Relaxed structures from a DFT study of a Ge dangling bond (backed by three Ge) near the interface of HfO2 on Ge(001)

They can include metastable forms and reference structures, such as a clean host or a free molecule. Learned potentials proposed many of the starting structures, and made any amorphous part.

A reaction's end (ClGe88H4Hf37O86, net moment 1 μB), relaxed in r2SCAN:
216
Lattice="11.3521 0 0 0 11.3521 0 -0.0988 -0.4446 27.7928" pbc="T T T"
Ge 11.143 8.798 0.446
Ge 0.437 2.487 0.499
Ge 5.163 3.088 0.514
Ge 8.175 5.518 0.534
Ge 5.872 7.947 0.491
Ge 2.706 0.055 0.638
Ge 3.348 4.997 0.661
Ge 8.853 11.185 0.81
Ge 9.84 7.04 1.671
Ge 7.069 9.761 1.768
Ge 4.2 1.419 2.017
Ge 6.931 4.027 1.995
Ge 1.496 4.122 1.987
Ge 4.219 6.896 1.959
Ge 1.327 9.917 1.996
Ge 10.146 1.413 2.067
Ge 11.291 5.618 3.17
Ge 5.663 11.233 3.235
Ge 8.515 2.743 3.35
Ge 2.799 8.422 3.287
Ge 8.491 8.387 3.276
Ge 5.659 5.558 3.439
Ge 2.759 2.685 3.513
Ge 0.026 11.262 3.539
Ge 7.099 1.254 4.711
Ge 9.922 4.22 4.727
Ge 1.373 6.974 4.677
Ge 4.25 9.841 4.716
Ge 4.225 4.136 4.822
Ge 7.09 7.011 4.779
Ge 9.873 9.794 4.776
Ge 1.403 1.317 4.959
Ge -0.023 8.376 6.141
Ge 5.687 2.695 6.15
Ge 11.297 2.787 6.229
Ge 2.788 5.582 6.152
Ge 8.507 5.605 6.188
Ge 5.652 8.429 6.172
Ge 2.87 11.222 6.24
Ge 8.477 11.229 6.181
Ge 4.294 1.313 7.627
Ge 9.873 1.323 7.602
Ge 7.082 4.143 7.568
Ge 1.408 4.191 7.619
Ge 4.201 7.001 7.57
Ge 9.93 7.001 7.62
Ge 1.392 9.785 7.577
Ge 7.075 9.833 7.611
Ge -0.03 -0.126 8.969
Ge 5.689 -0.11 9.046
Ge 2.85 2.754 9.004
Ge 8.49 2.764 9.023
Ge -0.01 5.588 9.037
Ge 5.627 5.56 8.959
Ge 2.783 8.384 9.018
Ge 8.521 8.445 9.03
Ge 1.397 1.302 10.343
Ge 7.06 6.984 10.347
Ge 7.101 1.337 10.441
Ge 9.954 4.149 10.442
Ge 4.217 9.81 10.389
Ge 4.235 4.188 10.463
Ge 1.353 7.013 10.491
Ge 9.944 9.859 10.498
Ge 2.794 -0.101 11.756
Ge 0.024 2.665 11.823
Ge 5.678 2.741 11.846
Ge 8.521 5.639 11.767
Ge 5.618 8.358 11.764
Ge 8.57 0.005 11.892
Ge 2.732 5.553 11.884
Ge -0.011 8.442 11.986
Ge 7.042 9.886 13.069
Ge 4.152 1.344 13.174
Ge 7.283 4.063 13.168
Ge 4.181 6.955 13.241
Ge 1.315 4.128 13.31
Ge 1.475 9.909 13.337
Ge 10.037 1.329 13.423
Ge 9.886 6.975 13.364
Ge 5.882 5.618 14.306
Ge 5.498 -0.202 14.434
Ge 8.176 8.339 14.541
Ge 9.13 3.266 14.642
Ge 10.813 5.078 14.56
Ge 3.171 8.715 14.627
Ge 2.616 2.535 14.674
O 6.744 7.204 14.705
Ge 0.26 0.069 14.888
O 4.375 9.976 15.234
O 1.469 1.333 15.516
H 6.313 0.458 15.563
O 5.817 5.186 16.025
H 11.263 5.335 15.986
O 3.508 2.841 16.13
O 2.556 8.458 16.229
O 7.971 8.795 16.249
O 10.865 10.788 16.317
O 8.749 2.983 16.366
O 2.968 5.634 16.358
O 8.431 5.912 16.666
Hf 6.542 7.103 16.855
O -0.029 7.912 17.015
O 4.919 8.047 17.201
O 4.29 0.525 17.303
O 8.038 0.491 17.449
Hf 1.794 6.902 17.428
O 5.756 3.017 17.492
Hf 7.472 4.17 17.466
Hf 3.952 4.405 17.547
Hf 3.977 9.797 17.547
O 2.045 10.652 17.531
Hf 2.393 1.321 17.679
Hf 6.165 1.087 17.925
O 0.22 5.651 17.929
Hf 0.212 9.716 18.022
O 2.16 3.341 18.103
Hf 8.139 9.822 18.134
Hf 9.787 6.728 18.191
O 6.076 10.263 18.185
Hf 9.695 1.567 18.446
O 5.803 5.614 18.366
O 0.469 1.222 18.547
O 7.584 7.694 18.517
O 9.823 8.634 18.836
O 9.831 10.915 18.788
O 2.766 5.687 18.893
O 1.835 8.34 18.888
O 8.001 2.692 18.98
O 10.423 3.476 18.96
O 8.291 5.235 18.969
Hf 0.863 4.273 19.294
O 3.929 9.894 19.561
O 2.858 1.132 19.718
O 5.724 0.969 19.826
O 4.216 3.775 19.843
Hf 6.755 6.43 19.928
O 0.525 10.225 20.056
O 7.741 10.215 20.114
O 10.193 6.168 20.169
Hf 9.016 3.984 20.467
O 5.952 8.166 20.498
Hf 0.977 0.879 20.618
O 10.051 1.366 20.573
Hf 5.733 10.245 20.554
Hf 2.404 9.113 20.735
O 1.254 2.888 20.825
Hf 3.377 5.445 20.843
Hf 4.405 2.091 20.854
Hf 9.592 10.429 20.906
O 1.212 5.466 21.018
O 7.81 5.406 21.328
O 3.33 7.373 21.317
O 5.338 5.795 21.473
O 10.446 3.873 21.865
Hf 10.974 6.786 21.898
O 9.552 8.631 21.873
O 4.168 9.564 22.017
O 2.012 10.863 21.952
O 8.051 3.008 22.095
O 0.906 8.339 22.129
O 5.427 0.346 22.187
O 10.906 -0.091 22.35
O 8.388 0.158 22.371
O 5.322 3.158 22.434
Hf 5.152 7.781 22.39
O 3.215 1.773 22.456
O 3.011 4.425 22.539
Hf 0.989 3.904 22.633
Hf 9.696 1.826 22.725
O 6.744 9.257 22.686
Hf 6.732 4.51 22.768
Hf 3.647 -0.104 23.269
O 9.508 6.512 23.281
O 0.373 2.062 23.402
O 6.781 6.733 23.35
Hf 0.612 9.909 23.423
O 0.538 5.708 23.545
Hf 8.372 8.273 23.592
Hf 6.804 -0.125 23.7
Hf 3.866 3.215 23.938
O 4.626 7.516 24.326
O 2.441 9.899 24.276
O 9.668 3.521 24.374
O 10.333 9.095 24.409
O 5.001 10.439 24.576
O 9.318 1.066 24.685
O 6.761 1.71 24.654
O 1.891 3.716 24.672
O 7.473 4.57 24.71
O 4.992 4.744 24.652
O 3.123 1.415 24.895
O 7.982 9.957 24.864
Hf 9.461 5.5 24.998
O 0.31 -0.128 25.119
Hf 1.154 1.738 25.245
Hf 6.115 6.359 25.275
Hf 1.457 5.748 25.439
O 8.148 7.059 25.426
Hf 8.267 2.687 25.488
Hf 3.68 8.907 25.547
O 2.197 7.538 25.59
Hf 9.747 10.646 25.567
O 11.015 5.821 26.186
O 5.246 7.837 26.644
O 11.213 2.482 26.665
H 7.453 0.386 26.949
O 8.658 4.137 26.949
O 2.581 5.023 26.936
H 0.413 8.023 26.942
O 8.461 0.434 27.084
O 3.231 9.875 27.24
Cl 5.685 0.377 27.274
O 1.58 0.879 27.6
O 6.716 6.067 27.581
O 9.93 9.739 27.57

A reaction's end (ClGe88H4Hf37O86, net moment 1 μB), relaxed in r2SCAN:
216
Lattice="11.3521 0 0 0 11.3521 0 -0.0988 -0.4446 27.7928" pbc="T T T"
Ge 0.328 2.406 0.514
Ge 8.229 5.532 0.523
Ge 5.902 7.945 0.506
Ge 11.125 8.746 0.486
Ge 2.651 0.022 0.645
Ge 3.233 5.067 0.625
H 7.798 2.639 0.668
Ge 8.81 11.296 0.656
Ge 4.996 3.268 0.766
Ge 7.214 3.694 1.702
Ge 9.836 7.031 1.731
Ge 7.105 9.795 1.716
Ge 1.428 4.093 1.929
Ge 4.223 6.901 1.937
Ge 4.178 1.331 1.99
Ge 1.325 9.862 2.013
Ge 10.093 1.361 2.124
Ge 11.293 5.601 3.19
Ge 5.696 11.215 3.224
Ge 2.803 8.4 3.304
Ge 8.49 8.426 3.27
Ge 5.652 5.562 3.418
Ge 2.762 2.688 3.456
Ge 8.555 2.704 3.481
Ge 0.033 11.229 3.539
Ge 1.376 6.96 4.689
Ge 4.261 9.836 4.707
Ge 7.082 1.234 4.755
Ge 4.232 4.126 4.79
Ge 9.941 4.24 4.777
Ge 7.083 7.025 4.754
Ge 9.881 9.79 4.791
Ge 1.416 1.317 4.926
Ge 2.798 5.576 6.149
Ge 5.672 2.697 6.16
Ge 11.327 2.787 6.236
Ge 8.504 5.639 6.195
Ge -0.02 8.37 6.153
Ge 5.656 8.437 6.178
Ge 2.882 11.232 6.229
Ge 8.487 11.219 6.203
Ge 4.294 1.317 7.641
Ge 9.887 1.329 7.599
Ge 1.425 4.195 7.632
Ge 7.079 4.157 7.557
Ge 4.208 7 7.561
Ge 9.933 7.016 7.641
Ge 1.4 9.795 7.567
Ge 7.089 9.831 7.631
Ge -0.02 -0.117 8.968
Ge 2.858 2.763 9.023
Ge 8.498 2.78 9.006
Ge -0.002 5.602 9.047
Ge 5.635 5.574 8.964
Ge 2.791 8.392 9.006
Ge 5.707 -0.096 9.056
Ge 8.531 8.458 9.06
Ge 1.398 1.312 10.346
Ge 7.128 1.359 10.448
Ge 9.949 4.163 10.435
Ge 7.061 6.998 10.363
Ge 4.231 9.812 10.375
Ge 4.247 4.207 10.471
Ge 1.366 7.038 10.495
Ge 9.958 9.883 10.513
Ge 2.81 -0.099 11.732
Ge 0.017 2.688 11.809
Ge 5.693 2.759 11.848
Ge 8.524 5.652 11.775
Ge 5.622 8.38 11.778
Ge 8.603 0.039 11.918
Ge 2.737 5.576 11.891
Ge 0.009 8.477 12
Ge 4.149 1.355 13.136
Ge 7.052 9.92 13.074
Ge 7.281 4.087 13.185
Ge 1.311 4.136 13.287
Ge 4.176 6.986 13.258
Ge 1.499 9.959 13.348
Ge 9.898 7.001 13.357
Ge 10.08 1.373 13.457
Ge 5.879 5.656 14.31
Ge 5.503 -0.154 14.426
Ge 10.832 5.109 14.55
Ge 8.195 8.372 14.537
Ge 2.676 2.599 14.634
Ge 3.176 8.752 14.644
Ge 9.139 3.309 14.655
O 6.764 7.241 14.701
Ge 0.373 0.175 14.932
O 4.378 10.03 15.233
H 6.301 0.518 15.558
O 1.601 1.414 15.588
O 3.835 3.242 15.717
O 5.816 5.271 16.036
H 11.286 5.383 15.972
O 2.542 8.539 16.245
O 8.021 8.839 16.247
O 2.96 5.787 16.274
O 10.953 10.851 16.324
O 8.758 3.04 16.37
O 8.438 5.958 16.673
Hf 6.575 7.154 16.859
O 11.278 7.973 17.057
O 4.939 8.1 17.174
O 4.258 0.625 17.337
Hf 4.017 4.51 17.36
Hf 1.787 6.955 17.43
O 8.028 0.575 17.498
O 5.785 3.078 17.485
Hf 7.497 4.211 17.494
Hf 4.016 9.851 17.531
O 2.053 10.644 17.6
Hf 2.339 1.261 17.95
O 2.305 3.321 17.884
O 0.235 5.677 17.904
Hf 6.145 1.159 17.958
Hf 0.211 9.774 18.053
Hf 8.127 9.9 18.129
O 6.076 10.327 18.136
Hf 9.794 6.812 18.195
O 5.818 5.67 18.363
O 7.609 7.757 18.518
O 0.437 1.328 18.641
Hf 9.68 1.629 18.558
O 2.817 5.668 18.802
O 9.846 10.962 18.766
O 1.801 8.354 18.921
O 8.014 2.779 19.02
O 10.448 3.552 18.983
O 8.29 5.305 18.982
O 9.839 8.712 18.974
Hf 0.98 4.23 19.145
O 3.953 9.895 19.549
O 5.723 0.981 19.863
O 2.82 1.103 19.899
O 4.214 3.744 19.917
Hf 6.765 6.475 19.941
O 10.179 6.254 20.102
O 7.743 10.228 20.102
O 0.539 10.322 20.079
Hf 9.104 4.147 20.485
O 5.968 8.202 20.524
Hf 5.721 10.269 20.579
O 10.027 1.411 20.679
O 1.202 2.941 20.748
Hf 2.399 9.134 20.737
Hf 3.386 5.445 20.792
Hf 0.867 0.924 20.92
Hf 4.426 2.095 20.949
O 1.278 5.452 20.87
Hf 9.65 10.212 20.852
O 3.341 7.389 21.274
O 7.817 5.485 21.355
O 5.342 5.799 21.468
O 10.475 4.456 21.918
Hf 10.917 6.686 21.901
O 9.473 8.476 21.866
O 8.131 3.087 22.048
O 0.871 8.295 22.024
O 4.172 9.587 22.015
O 1.971 10.847 22.065
O 5.399 0.349 22.249
O 10.839 -0.327 22.363
O 8.351 -0.008 22.351
Hf 5.117 7.777 22.389
O 3.168 1.782 22.487
Hf 0.96 3.972 22.521
O 3.01 4.429 22.521
O 5.324 3.103 22.594
Hf 9.392 1.624 22.758
Hf 6.738 4.514 22.782
O 6.717 9.227 22.756
O 0.272 1.984 22.989
Hf 3.603 -0.101 23.348
O 9.546 6.463 23.409
O 6.75 6.738 23.356
Hf 0.646 9.74 23.436
O 0.786 5.857 23.476
Hf 8.379 8.19 23.646
Hf 6.77 -0.268 23.735
Hf 3.725 3.239 23.978
O 2.532 9.684 24.21
O 4.606 7.542 24.335
O 7.503 1.563 24.396
O 10.38 8.927 24.432
O 9.751 3.45 24.505
O 1.659 3.639 24.571
O 9.9 0.985 24.732
O 7.41 4.627 24.675
O 4.857 4.789 24.66
O 5.006 10.56 24.693
O 2.783 1.323 24.825
O 8.087 9.932 24.856
Hf 0.777 1.676 24.983
Hf 9.354 5.422 25.098
O 0.485 -0.371 25.164
Hf 6.08 6.316 25.256
Hf 1.448 5.724 25.386
O 8.098 7.06 25.485
Hf 3.658 8.838 25.619
Hf 9.874 10.488 25.613
Hf 8.703 2.354 25.776
O 2.22 7.481 25.836
O 11.037 5.762 26.149
Cl 5.524 2.221 26.505
O 10.974 2.303 26.685
O 5.261 7.802 26.665
O 2.655 4.773 26.776
O 8.646 0.441 26.942
O 8.726 4.22 26.902
H 0.388 7.934 26.991
O 3.359 9.963 27.265
O 9.931 9.674 27.625
O 1.466 0.808 27.697
O 6.719 6.034 27.658

A reaction's end (ClGe88H4Hf37O86, net moment 1 μB), relaxed in r2SCAN under constraints:
216
Lattice="11.3521 0 0 0 11.3521 0 -0.0988 -0.4446 27.7928" pbc="T T T"
Ge 10.943 8.842 0.417
Ge 8.554 0.064 0.547
Ge 0.353 2.493 0.469
Ge 8.128 5.5 0.52
Ge 5.863 7.964 0.518
Ge 2.651 0.063 0.608
Ge 5.043 3.27 0.647
Ge 3.249 5.059 0.753
Ge 9.778 7.021 1.684
Ge 7.125 9.744 1.781
Ge 1.231 9.917 1.927
Ge 4.201 1.385 1.958
Ge 9.988 1.415 1.98
Ge 1.423 4.082 2.004
Ge 6.888 4.083 2.041
Ge 4.189 6.945 1.981
Ge 11.25 5.614 3.174
Ge 5.653 11.197 3.207
Ge 8.453 8.349 3.308
Ge 2.722 8.449 3.266
Ge 8.47 2.762 3.357
Ge 2.744 2.653 3.48
Ge 5.605 5.601 3.476
Ge 11.273 11.282 3.455
Ge 7.052 1.252 4.696
Ge 9.872 4.235 4.734
Ge 1.33 6.982 4.67
Ge 4.197 9.856 4.696
Ge 4.181 4.126 4.812
Ge 7.052 7.018 4.823
Ge 9.842 9.791 4.758
Ge 1.337 1.301 4.901
Ge 5.654 2.696 6.143
Ge 2.751 5.585 6.138
Ge 11.298 8.388 6.138
Ge 11.267 2.79 6.202
Ge 8.47 5.608 6.213
Ge 5.602 8.449 6.171
Ge 2.812 11.23 6.214
Ge 8.446 11.233 6.161
Ge 4.249 1.318 7.608
Ge 9.849 1.325 7.584
Ge 7.05 4.136 7.573
Ge 1.373 4.195 7.605
Ge 4.169 7.002 7.561
Ge 9.902 7.016 7.622
Ge 1.365 9.789 7.574
Ge 7.044 9.848 7.602
Ge 5.659 -0.095 9.033
Ge 11.3 -0.116 8.961
Ge 2.823 2.767 8.993
Ge 8.473 2.764 9.017
Ge 5.602 5.568 8.955
Ge 11.319 5.598 9.031
Ge 2.761 8.389 9.013
Ge 8.493 8.463 9.026
Ge 1.379 1.312 10.335
Ge 7.039 6.996 10.34
Ge 7.083 1.343 10.434
Ge 9.937 4.155 10.436
Ge 4.202 9.816 10.38
Ge 4.213 4.197 10.458
Ge 1.339 7.02 10.487
Ge 9.926 9.872 10.494
Ge 2.787 -0.088 11.744
Ge 0.016 2.678 11.82
Ge 5.667 2.755 11.837
Ge 8.506 5.651 11.756
Ge 5.606 8.371 11.762
Ge 8.558 0.018 11.89
Ge 2.723 5.569 11.886
Ge -0.017 8.458 11.978
Ge 7.033 9.897 13.068
Ge 4.15 1.351 13.167
Ge 7.269 4.08 13.161
Ge 4.174 6.973 13.247
Ge 1.312 4.138 13.31
Ge 9.882 6.985 13.347
Ge 1.48 9.923 13.33
Ge 10.033 1.343 13.421
Ge 5.877 5.635 14.312
Ge 5.501 -0.185 14.44
Ge 8.181 8.351 14.527
Ge 9.124 3.285 14.626
Ge 10.809 5.094 14.551
Ge 3.18 8.743 14.636
Ge 2.63 2.549 14.672
O 6.75 7.218 14.711
Ge 0.277 0.089 14.879
O 4.387 9.995 15.258
O 1.491 1.344 15.521
H 6.319 0.488 15.559
O 5.832 5.202 16.034
H 11.257 5.361 15.975
O 3.535 2.85 16.126
O 2.572 8.472 16.237
O 8.003 8.807 16.242
O 8.751 3.009 16.35
O 10.906 10.786 16.31
O 3.002 5.647 16.361
O 8.459 5.938 16.673
Hf 6.575 7.117 16.857
O -0.005 7.932 17.047
O 4.947 8.056 17.227
O 4.332 0.539 17.33
Hf 1.843 6.916 17.437
O 8.074 0.519 17.476
O 5.789 3.032 17.509
Hf 7.506 4.189 17.474
Hf 3.996 4.42 17.544
O 2.091 10.668 17.548
Hf 4.018 9.806 17.588
Hf 2.439 1.341 17.677
O 0.265 5.673 17.934
Hf 6.203 1.105 17.956
Hf 0.261 9.738 18.014
O 2.214 3.355 18.115
Hf 8.172 9.836 18.119
Hf 9.832 6.75 18.214
O 6.118 10.283 18.186
O 5.846 5.627 18.376
O 0.518 1.226 18.541
Hf 9.742 1.583 18.472
O 7.623 7.719 18.516
O 9.882 10.914 18.761
O 2.819 5.699 18.9
O 1.916 8.361 18.89
O 9.877 8.641 18.923
O 8.056 2.733 18.985
O 10.479 3.496 18.956
O 8.335 5.274 18.967
Hf 0.917 4.299 19.295
O 3.992 9.916 19.613
O 2.906 1.155 19.726
O 5.779 0.98 19.869
O 4.265 3.783 19.866
Hf 6.795 6.459 19.932
O 0.571 10.224 20.056
O 7.796 10.163 20.094
O 10.26 6.122 20.189
Hf 9.087 4.046 20.454
O 5.983 8.181 20.52
Hf 1.017 0.884 20.607
O 10.136 1.38 20.555
Hf 5.808 10.257 20.603
Hf 2.446 9.116 20.749
O 1.279 2.891 20.82
Hf 4.446 2.107 20.878
Hf 3.424 5.451 20.858
Hf 9.674 10.334 20.859
O 1.273 5.46 21.026
O 7.88 5.47 21.331
O 3.376 7.384 21.331
O 5.39 5.798 21.476
O 10.482 3.897 21.911
O 9.562 8.558 21.892
O 8.081 3.029 22.023
Hf 10.999 6.751 21.952
O 2.052 10.871 21.966
O 0.925 8.333 22.124
O 4.212 9.58 22.086
O 8.409 0.174 22.175
O 10.92 -0.141 22.333
O 5.479 0.345 22.253
Hf 5.187 7.791 22.409
O 3.233 1.765 22.461
O 5.367 3.167 22.494
O 3.077 4.405 22.544
Hf 1.055 3.888 22.629
Hf 9.727 1.859 22.678
Hf 6.802 4.52 22.739
O 6.77 9.296 22.71
Hf 3.672 -0.077 23.256
O 0.376 2.062 23.416
O 9.549 6.43 23.364
O 6.776 6.754 23.375
Hf 0.628 9.892 23.435
O 0.645 5.699 23.532
Hf 7.055 -0.076 23.62
Hf 8.406 8.205 23.639
Hf 3.917 3.226 23.989
O 4.587 7.53 24.329
O 2.488 9.88 24.282
O 9.146 0.894 24.442
O 9.534 3.369 24.424
O 10.388 9.047 24.416
O 6.688 1.651 24.726
O 1.92 3.681 24.675
O 7.362 4.587 24.688
O 5.072 10.522 24.738
O 4.862 4.764 24.831
O 3.186 1.387 24.909
O 8.014 9.894 24.851
O 0.301 -0.102 25.1
Hf 9.336 5.364 25.068
Hf 1.195 1.73 25.265
Hf 6.08 6.335 25.307
H 5.116 -0.286 25.543
Hf 1.394 5.653 25.479
O 8.129 7.016 25.466
Hf 8.265 2.395 25.625
Hf 3.535 8.755 25.607
Hf 9.76 10.638 25.568
O 2.07 7.488 25.692
O 10.951 5.683 26.18
O -0.091 2.554 26.616
O 5.165 7.802 26.676
O 8.844 0.716 26.901
O 8.573 4.101 26.925
H 0.148 7.999 26.899
O 2.516 4.984 26.987
O 3.246 9.96 27.177
Cl 6.165 0.058 27.538
O 9.743 9.76 27.534
O 1.528 0.891 27.573
O 6.668 6.059 27.588

A reaction's end (ClGe88H4Hf37O86, net moment 1 μB), relaxed in r2SCAN:
216
Lattice="11.3521 0 0 0 11.3521 0 -0.0988 -0.4446 27.7928" pbc="T T T"
Ge 3.09 4.475 0.186
Ge 11.077 8.83 0.428
Ge 0.313 2.408 0.525
Ge 8.18 5.559 0.504
Ge 5.78 7.905 0.492
Ge 2.674 0.02 0.629
Ge 8.696 11.324 0.621
Ge 5.164 3.285 0.925
Ge 9.822 7.069 1.665
Ge 7.025 9.78 1.698
Ge 1.439 4.097 1.931
Ge 4.171 1.355 2.019
Ge 4.112 6.846 1.955
Ge 1.299 9.894 1.991
Ge 10.017 1.367 2.056
Ge 7.035 4.196 2.14
Ge 11.296 5.644 3.141
Ge 8.465 8.442 3.234
Ge 5.664 11.212 3.238
Ge 2.764 8.418 3.292
Ge 8.52 2.749 3.406
Ge 2.748 2.71 3.472
Ge 5.607 5.631 3.491
Ge 11.337 11.273 3.502
Ge 7.067 1.268 4.721
Ge 9.943 4.248 4.726
Ge 1.347 6.985 4.686
Ge 4.228 9.846 4.715
Ge 4.201 4.14 4.826
Ge 7.073 7.092 4.78
Ge 9.855 9.812 4.765
Ge 1.377 1.338 4.913
Ge 11.299 8.388 6.138
Ge 5.661 2.705 6.157
Ge 11.3 2.807 6.222
Ge 2.764 5.592 6.152
Ge 8.495 5.636 6.16
Ge 5.631 8.464 6.189
Ge 2.838 11.245 6.215
Ge 8.463 11.246 6.175
Ge 7.072 4.165 7.547
Ge 4.266 1.324 7.623
Ge 9.866 1.342 7.589
Ge 1.396 4.207 7.626
Ge 4.185 7.012 7.564
Ge 9.907 7.02 7.621
Ge 1.373 9.804 7.562
Ge 7.063 9.864 7.619
Ge 5.618 5.576 8.949
Ge 5.669 -0.088 9.046
Ge 11.31 -0.108 8.961
Ge 2.834 2.768 9.006
Ge 8.481 2.786 9.007
Ge -0.029 5.604 9.035
Ge 2.767 8.402 9.006
Ge 8.504 8.466 9.03
Ge 1.384 1.315 10.341
Ge 7.047 7.002 10.34
Ge 7.091 1.359 10.431
Ge 9.94 4.164 10.441
Ge 4.203 9.822 10.383
Ge 4.227 4.203 10.454
Ge 1.341 7.033 10.485
Ge 9.934 9.877 10.493
Ge 2.784 -0.088 11.751
Ge 0.015 2.679 11.821
Ge 5.667 2.758 11.838
Ge 8.51 5.661 11.758
Ge 5.607 8.373 11.759
Ge 8.563 0.025 11.883
Ge 2.722 5.568 11.875
Ge -0.019 8.462 11.982
Ge 7.267 4.088 13.15
Ge 7.037 9.899 13.06
Ge 4.142 1.359 13.166
Ge 4.174 6.968 13.233
Ge 1.308 4.142 13.308
Ge 1.466 9.928 13.337
Ge 10.03 1.343 13.422
Ge 9.878 6.992 13.359
Ge 5.873 5.636 14.305
Ge 5.495 -0.186 14.423
Ge 8.172 8.355 14.539
Ge 9.109 3.287 14.615
Ge 10.8 5.092 14.553
Ge 3.168 8.729 14.615
Ge 2.613 2.548 14.674
O 6.745 7.217 14.699
Ge 0.259 0.087 14.9
O 4.378 9.984 15.216
H 6.318 0.47 15.549
O 1.469 1.35 15.517
O 5.811 5.198 16.018
H 11.251 5.342 15.98
O 3.541 2.855 16.101
O 2.563 8.463 16.215
O 7.98 8.807 16.245
O 8.708 3 16.32
O 2.975 5.637 16.334
O 10.871 10.79 16.323
O 8.443 5.919 16.662
Hf 6.56 7.108 16.857
O -0.016 7.913 17.011
O 4.93 8.049 17.186
O 4.306 0.522 17.292
Hf 1.811 6.903 17.417
O 8.066 0.494 17.474
O 5.769 3.019 17.487
Hf 7.483 4.171 17.477
Hf 3.974 4.415 17.525
Hf 3.986 9.797 17.538
O 2.057 10.653 17.518
Hf 2.412 1.317 17.706
Hf 6.184 1.089 17.913
O 0.241 5.647 17.915
Hf 0.232 9.714 18.029
O 2.192 3.342 18.085
Hf 8.161 9.822 18.15
Hf 9.809 6.724 18.191
O 6.092 10.261 18.187
O 5.83 5.614 18.358
Hf 9.72 1.56 18.504
O 7.598 7.703 18.515
O 0.491 1.22 18.56
O 9.847 8.624 18.849
O 9.854 10.903 18.818
O 2.802 5.69 18.871
O 1.853 8.339 18.877
O 8.031 2.718 18.973
O 10.451 3.481 18.962
O 8.311 5.256 18.967
Hf 0.896 4.271 19.281
O 3.932 9.894 19.546
O 2.885 1.142 19.724
O 5.75 0.974 19.81
O 4.243 3.774 19.839
Hf 6.774 6.432 19.932
O 0.561 10.223 20.052
O 7.759 10.193 20.124
O 10.223 6.148 20.167
Hf 9.066 4.036 20.467
O 5.957 8.162 20.488
Hf 5.735 10.236 20.52
Hf 0.997 0.872 20.649
O 10.086 1.375 20.596
Hf 2.417 9.103 20.738
O 1.246 2.89 20.824
Hf 3.401 5.444 20.829
Hf 4.449 2.099 20.859
Hf 9.618 10.386 20.934
O 1.248 5.461 20.987
O 7.847 5.442 21.342
O 3.351 7.365 21.314
O 5.365 5.785 21.466
O 10.463 3.96 21.911
Hf 10.977 6.77 21.923
O 9.562 8.571 21.893
O 2.049 10.854 21.943
O 8.083 3.02 22.035
O 4.201 9.554 22.011
O 0.913 8.336 22.113
O 5.454 0.324 22.157
O 10.95 -0.119 22.349
O 8.433 0.127 22.351
O 3.232 1.771 22.432
Hf 5.174 7.764 22.388
O 5.348 3.155 22.471
O 3.036 4.41 22.521
Hf 1.011 3.927 22.624
Hf 9.675 1.835 22.742
O 6.783 9.193 22.701
Hf 6.788 4.488 22.778
Hf 3.673 -0.092 23.249
O 0.379 2.089 23.394
O 9.557 6.445 23.368
O 6.777 6.7 23.376
Hf 0.64 9.886 23.445
O 0.678 5.774 23.496
Hf 8.409 8.204 23.645
Hf 6.834 -0.224 23.652
Hf 3.853 3.225 23.942
O 4.605 7.517 24.319
O 2.487 9.919 24.254
O 9.585 3.442 24.433
O 10.374 9.059 24.422
O 6.952 1.637 24.46
O 9.45 1.008 24.647
O 5.031 10.471 24.596
O 1.897 3.761 24.718
O 7.4 4.559 24.737
O 4.899 4.744 24.726
O 3.084 1.403 24.857
O 8.025 9.912 24.858
O 0.364 -0.154 25.136
Hf 9.387 5.4 25.087
Hf 1.125 1.743 25.238
Hf 6.083 6.314 25.281
Hf 1.484 5.835 25.403
O 8.131 7.02 25.477
Hf 3.698 8.927 25.531
Hf 8.309 2.434 25.619
O 2.122 7.669 25.564
Hf 9.773 10.631 25.584
O 11.049 5.764 26.15
O 5.224 7.824 26.641
O 11.158 2.435 26.683
Cl 5.764 2.089 26.775
H 0.331 8.045 26.917
O 8.546 0.551 26.959
O 8.678 4.159 26.955
O 2.769 5.424 26.985
H 2.684 2.801 27.064
O 3.381 9.964 27.242
O 6.654 6.03 27.606
O 9.858 9.75 27.592
O 1.438 0.76 27.664
